Calculated properties

crystal & space group & system & method & remark & result \\
\hline
a shorted capacitor of wurtzite Al0.67Sc0.33N (0001) between Mo(110) electrodes & - & 8 cation planes thick, ordered alloy with zigzag chains of the rarer cation, bcc Mo strained to fit the film, abrupt single-domain model, with W in place of the metal of the electrode's first plane at its top interface, at the bottom electrode & TASK on r2SCAN+rVV10 geometries & the same calculation in r2SCAN+rVV10 missed its lab check; includes any change in the interface's bonding & Δφ$_{Bn}$ on switching P from pointing toward the electrode to pointing away from it -0.37 eV \\
Os & P63/mmc & free-standing 1.08 nm thick (0001) film, 5 atomic layers, with 7.7 Cl atoms/nm² adsorbed in an ordered layer on the top face & DFT-r2SCAN & - & N(E$_{F}$) per atom of the conductor 0.993 states/(eV atom) \\
Sc(Me-amd)3 adsorbed on Al/Sc-terminated Al3Sc(111) precovered with 15.3 Al per nm² & - & 2.03 nm² cell, Me-amd: N,N'-dimethylacetamidinate & optB88-vdW//rev-vdW-DF2 & the same calculation in rev-vdW-DF2 missed its lab check on clean surfaces; the surface itself rearranges; the layer rearranges into a higher form than its reference, and a lower one may exist & energy of adsorption (negative = exothermic) -3.43 eV \\
bulk W & Im-3m & etch reaction W(s) + 3 CO(g) → W(CO)3(g) & rev-vdW-DF2//r2SCAN+rVV10 & not checked against measurements & overall reaction energy per atom removed 1.24 eV \\
a-GeSe & - & reaction Ge-Ge + NH3 → Ge-NH2 + H-Ge of one molecule with one Ge-Ge bond, at one 2.64 Å bond picked as typical, with the attacked Ge bonded to 2 Se and 1 Ge, and the leaving Ge to 2 Se and 2 Ge at angles of 109°, 111° and 131° to the bond & rev-vdW-DF2 on r2SCAN+rVV10 geometries & barely checked against measurements; a learned potential made the glass; other bonds change too; probably about 0.2 eV too low, to judge by coupled cluster on molecules; includes a lasting rearrangement of the glass & energy of the transition state with respect to the separated reactants (free molecule and glass) 2.33 eV \\
splitting of chemisorbed PF$_{3}$ into adsorbed PF$_{2}$ and a fluorine adatom on Si-terminated Mo$_{5}$Si$_{3}$(110) & - & - & r2SCAN+rVV10//rev-vdW-DF2 & not checked against measurements & reaction energy for separately adsorbed reactants and products -1.02 eV \\
bixbyite In2O3 & Ia-3 & Mg on In's site next to Sn on In's site, charge +1, spin 1/2, on the In site with 6 O at a mean 2.18 Å and the In site with 6 O at a mean 2.19 Å, about C1 symmetry, nucleus: In with 6 O at 2.13 to 2.27 Å, 4.64 Å from the atom with the most spin & DFT-HSE06 & - & C$_{Q}$(¹¹⁵In) 89.7 MHz; asymmetry parameter η 0.82; Voronoi atomic spin population ρ 0.001 electrons; N$_{s}$↑ − N$_{s}$↓ in the atom's PAW sphere -0.002 electrons; d-projected spin magnetization within the atom's PAW sphere 0.003 electrons \\
orthorhombic Ni1 Si1 & Pnma, no. 62 & isolated 1.17 nm thick (010) slab, 7 atomic layers, with 3.5 Cl atoms/nm² adsorbed in an ordered layer on the top face & DFT-r2SCAN & - & z(Cl) − z(highest film atom) 1.96 Å; shortest Cl–Si adsorbate–substrate distance 2.10 Å \\
amorphous Ga-Zn oxide (Ga:Zn = 2:1) & - & O atom (neighbours Ga at 1.80 Å (which has 4 O), Ga at 1.85 Å (3 O), Zn at 1.92 Å (4 O); 2.8 Å from the defect) at an O vacancy holding one H (charge -1; as H on metal; the missing O was bonded to 3 Ga; nearest metals Ga at 1.6 Å, Ga at 1.7 Å, Ga at 2.2 Å, Zn at 3.3 Å and Ga at 3.5 Å) & HSE06 on r2SCAN geometries & such values missed their lab check; a learned potential made the glass; metals trap two of the electrons & ¹⁷O C_Q 4.28 MHz; electric field gradient asymmetry parameter 0.32 \\
hexagonal Mo1 P1 & P-6m2, no. 187 & Mo-site vanadium, rich limits set by the pure elements or spontaneous vacancies, ignoring other compounds & optB86b-vdW on r2SCAN geometries & not checked against measurements & dissolution energy of V from bulk V (Mo-rich) -0.35 eV; dissolution energy of V from bulk V (P-rich) -1.73 eV \\
bare Pd(111) & - & reaction NH3 → NH2* + H* (dissociative adsorption), 1.05 nm² cell & r2SCAN+rVV10 & r2SCAN+rVV10's magnetism here may be an artefact & TS bond length of the H–N bond that is cleaved 1.77 Å; lower bound on ν‡ (imaginary mode, absolute value) 786 cm⁻¹ \\
non-crystalline In-Ga oxide of metal composition In:Ga = 3:1 & - & O atom (of a hydroxyl; neighbours Ga at 1.97 Å (which has 5 O), In at 2.13 Å (4 O), In at 2.60 Å (6 O); H at 0.988 Å; 0.99 Å from the defect) at interstitial H (charge +1; as a hydroxyl; nearest metals Ga at 2.5 Å, In at 2.6 Å, In at 2.9 Å, In at 3.0 Å and In at 3.1 Å), 1 eV broadening, energy scale calibrated to ZnO's measured peak & LAK with a full core hole on r2SCAN geometries & such values missed their lab check; a learned potential made the glass & O K-edge absorption onset at a cross section of 0.25 Mb 533.50 eV; absorption-weighted mean photon energy ⟨E⟩ at the O K edge from 528 to 548 eV 539.36 eV; O K-edge NEXAFS peak position (1st of 3) 535.6 eV; O K-edge absorption peak energy (2nd of 3 peaks) 537.9 eV; O K-edge XANES peak position (peak 3 of 3) 542.2 eV \\
MgO & Fm-3m & Sc on Mg's site next to Ti on Mg's site, charge +1, spin 1, about C2v symmetry, nucleus: O with 5 Mg at 2.08 to 2.12 Å and 1 Ti at 2.16 Å, 2.16 Å from the atom with the most spin, mean of 2 alike & DFT-HSE06 & - & ¹⁷O isotropic hyperfine coupling constant 0.98 MHz; uniaxial hyperfine constant b of the oxygen-17 nucleus (A∥ = a + 2b) -1.14 MHz; Voronoi atomic spin population ρ 0.037 electrons; site-projected net spin of p character (PAW sphere) 0.009 electrons \\
cubic V & Im-3m, no. 229 & one fluorine atom captured by a single vacancy, vacancies in equilibrium, under 1 bar of F2, if no compound forms & r2SCAN+rVV10 on rescaled r2SCAN geometries & not checked against measurements; run without spin, though r2SCAN would give the crystal moments; beyond the dilute limit, so only a formal value & base-10 logarithm of the solid solubility of fluorine at 100 °C in atoms per matrix atom 12.5; base-10 logarithm of the solid solubility of fluorine at 400 °C in atoms per matrix atom 5.3; base-10 logarithm of the solid solubility of fluorine at 800 °C in atoms per matrix atom 2.1 \\
zinc-blende GaAs & F-43m & Pd on Ga's site, net spin 2 μB at charge +1 and 3 μB at charge 0 & DFT-r2SCAN & the spin is unsure; such values missed their lab check & Franck–Condon shift d$_{FC}$ in charge state +1, from the geometry of charge state 0 0.05 eV; Huang–Rhys factor S for relaxation in charge state +1 from the geometry of charge state 0 3.2; effective phonon frequency ħΩ for charge state +1 in the +1/0 configuration coordinate diagram 12 meV; Franck–Condon shift d$_{FC}$ in charge state 0, from the geometry of charge state +1 0.06 eV; Huang–Rhys factor S for relaxation in charge state 0 from the geometry of charge state +1 3.5; effective phonon frequency ħΩ for charge state 0 in the +1/0 configuration coordinate diagram 14 meV \\
gaseous InH2(OMe) & - & name: dihydrido(methoxo)indium & binary-encounter-Bethe (BEB) theory on G0W0 levels//ωB97X-D3(BJ) & not checked against measurements & electron kinetic energy at the ionisation cross-section peak (E$_{peak}$) 80 eV \\
monoclinic HfO2 & P21/c & In on Hf's site next to Ta on Hf's site, charge 0, atom: In with 7 O at 2.10 to 2.38 Å, part of the defect & HSE06 ΔSCF on r2SCAN geometries & such values missed their lab check, which had only other elements & In 3d core-level binding energy shift relative to substitutional In on the Hf site in charge state -1 0.28 eV \\
cubic Cu1 I1 & F-43m, no. 216 & in shear on (111) along [11-2], other stresses relaxed & DFT-r2SCAN & - & lowest vibrational frequency of a small supercell strained 42% in shear (rigid translations removed, imaginary shown as negative) 0.95 THz \\
alpha-Al2O3 & R-3c & C on Al's site next to a vacancy of Al, charge +2, C1 but nearly C3 symmetry, local vibrational mode: the highest of 3 & DFT-r2SCAN & its lab check passed, but had no case like this; the ground state's spin is unsure; a nearby empty level may soften the modes too much & ¹²C→¹³C isotope shift of the harmonic frequency for the defect's C atom -42.5 cm⁻¹; harmonic isotopic shift on replacing ¹⁶O with ¹⁸O at a site 1.29 Å from the defect's C -13.2 cm⁻¹ \\
reaction of [Rh(H$_{2}$O)$_{6}$]³⁺ with C$_{2}$H$_{3}$N$_{3}$ in water to yield [Rh(C$_{2}$H$_{3}$N$_{3}$)(H$_{2}$O)$_{5}$]³⁺ and H$_{2}$O & - & ligand, in any protonation state: 1,2,4-triazole & ωB97M-V/C-PCM//B3LYP-D4 with no outer waters & the same calculation in ωB97M-V/SMD missed its lab check & log10 of the complex formation constant at 25 °C 15.7 \\
otherwise uncovered silicon (001) surface with 2×1 periodicity & - & reaction SiH2Cl* → SiH2* + Cl* (decomposition of an adsorbed fragment; the group's Cl moves to a surface Si atom that is three or more bonds from its site, and its Si atom bonds to a surface Si atom that is two bonds from its site) at the two atoms of one dimer (Si-SiH2Cl and Si-Cl), 2.36 nm² cell & transition-state theory on RPBE//r2SCAN+rVV10 & r2SCAN+rVV10 missed its lab check on barriers; a state with two lone dangling bonds may have a lower, spin-polarized form; the reference surface relaxed to a lower form & log10 of the rate constant in s⁻¹ at 400 °C 6.4; log10 of the rate constant in s⁻¹ at 600 °C 7.7; log10 of the rate constant in s⁻¹ at 800 °C 8.4; log10 of the rate constant in s⁻¹ at 1000 °C 9.0 \\
reaction Al(C2H5)3* → Al(C2H5)2* + C2H5* on Al-terminated γ-TiAl(110) precovered with 6.6 C2H5 per nm² & - & 1.37 nm² cell & rev-vdW-DF2 & this method missed its lab check on clean surfaces' barriers; the barrier may be too high, as the path starts above the reactants' lowest state; the saddle has no imaginary mode on a rigid slab; the surface itself rearranges; the layer rearranges into a higher form than its reference, and a lower one may exist; may include a further rebuilding of the surface; it binds differently on the clean surface & transition-state energy relative to that on the clean surface, both referenced to the gas phase 3.54 eV \\
monoclinic Ga$_{2}$O$_{3}$ & - & Al$_{Ga}$-Ca$_{Ga}$, charge +1, spin 1, on the Ga site with 6 O at a mean 2.00 Å and the Ga site with 6 O at a mean 2.00 Å, about C1 symmetry, nucleus: O with 2 Ga at 1.87 to 1.88 Å and 1 Al at 1.90 Å, 5.41 Å from the atom with the most spin & DFT-HSE06 & - & site-projected net spin of p character (PAW sphere) 0.071 electrons \\
Si(OEt)4 adsorbed on bare Al(111) & - & coverage 0.91 per nm², intact & r2SCAN+rVV10 & - & E$_{def}$,surf 0.12 eV; E$_{def}$(adsorbate) 0.28 eV; interaction energy of the deformed adsorbate and surface -1.28 eV; nonlocal correlation contribution to the adsorption energy (dispersion) -0.67 eV \\
gaseous PtI3 & - & name: platinum triiodide & binary-encounter-Bethe (BEB) theory on G0W0 levels//ωB97X-D3(BJ) & not checked against measurements & total electron-impact ionization cross section at 10 eV 0.558 Å²; total electron-impact ionization cross section at 12 eV 2.90 Å²; total electron-impact ionization cross section at 15 eV 7.21 Å²; total electron-impact ionization cross section at 20 eV 12.8 Å²; total electron-impact ionization cross section at 30 eV 19.3 Å²; total electron-impact ionization cross section at 50 eV 23.1 Å² \\
bare Ir(111) & - & ordered monolayer of the amine C4H11N (R-NH2 → RNH2*, R = butyl), 5.24 molecules per nm², 1 per cell & rev-vdW-DF2 & not checked against measurements; a thicker slab probably binds a little more strongly & energy of reaction per attached molecule starting from the unfunctionalised substrate and the gas (negative if downhill) -1.26 eV; monolayer formation energy per unit area from the uncoated surface and the gas (negative if favourable) -6.6 eV/nm² \\
a 4-atom Zn cluster on bare RuAl(110) & - & lowest form found, unreacted with the surface & RPBE & the same calculation in r2SCAN+rVV10 missed its lab check; a larger cell may hold a lower, longer shape & energy released per atom when isolated adatoms aggregate into the cluster (positive if exothermic) 0.03 eV; dissociation energy for loss of one atom as an isolated adatom -0.27 eV; energy per atom relative to the bulk metal -0.46 eV; cluster binding energy per atom with respect to atoms in vacuum (> 0 if bound) 1.20 eV; binding energy relative to separate adsorbed clusters of 2 and 2 atoms (positive if bound) -0.23 eV \\
a shorted capacitor of polar (Pca21) Hf0.5Zr0.5O2 (001) between Si-ended CoSi2(001) electrodes & - & 8 cation planes thick, ordered alloy, fluorite-type CoSi2 strained to fit the film, abrupt single-domain model, polarization counted from cubic fluorite, with 1/2 N added for each outermost cation at its top interface, at the bottom electrode & r2SCAN+rVV10 & this method missed its lab check; the electrode is strained by up to 5.1%; includes any change in the interface's bonding & Δφ$_{Bn}$ on switching P from pointing toward the electrode to pointing away from it -0.07 eV; effective interfacial screening length -0.006 Å \\
substitutional F at a non-bridging O site bonded to one Hf, near the interface of amorphous HfO$_{2}$ on single-layer MoS$_{2}$ & - & 2.0 Å into the amorphous HfO2 from interface 1 & r2SCAN+rVV10 & one site in one model; shallow levels aren't counted & energetically favoured defect charge q throughout the energy gap of single-layer MoS$_{2}$ 0.00 e \\
Ga1 P1 & - & Zn$_{Ga}$-H$_{i}$, in its lowest form at each charge & DFT-r2SCAN & not checked against measurements & P$_{min}$ (q = 0), lowest principal value of the elastic dipole tensor P$_{ij}$ (P > 0 for expansion) 3.9 eV; intermediate eigenvalue of the elastic dipole tensor in charge state 0 (positive for lattice expansion) 3.9 eV; largest principal value of the elastic dipole tensor in charge state 0 (positive for lattice expansion) 6.6 eV \\
SiH$_{2}$Cl$_{2}$ adsorbed on fluorinated monoclinic ZrO$_{2}$(001) with 7.5 bridging F per nm² & - & coverage 0.93 per nm², intact & ωB97M-V//r2SCAN+rVV10 & not checked against measurements; at best metastable, as a reacted form is lower in r2SCAN+rVV10 & adsorption energy, defined as E(adsorbate/surface) − E(surface) − E(free adsorbate) -0.73 eV \\
Ce-alloyed polar Pca2₁ ZrO$_{2}$ with Ce on 12.5% of cation sites & - & (111) film at -2% biaxial strain, one quasi-random Zr28Ce4O64 cell, lowest unconstrained path found for polarization reversal in 32 formula units & r2SCAN+rVV10 & not checked against measurements & switching barrier E$_{b}$ 9.0 meV per formula unit \\